Simulation summary

| Compound | Space group | Method | Remark | Enthalpy of mixing ΔH<sub>mix</sub> from the P-31c end members HfTi<sub>2</sub>Se<sub>6</sub> and HfTi<sub>2</sub>Te<sub>6</sub> [meV/atom] |
|---|---|---|---|---|
| HfTi2Te5Se | Cc | MACE-MPA-0 (machine-learned potential) | doubtful: it includes the strain energy of another functional's geometry | -4.817 |